- C dangling bond back-bonded to three Si atoms near the interface of SiO$_{2}$ on the polar (0001) and (000-1) faces of 4H-SiC, interface 2 (SiO$_{2}$ on the carbon face, (000-1), of 4H-SiC), 0.9 Å into the 4H-SiC: HISS (remark: one site in one model; one charge is only metastable; the same calculation in HSE06 failed its lab check) transition level above valence band of 4H-SiC (+1/0) -0.08 eV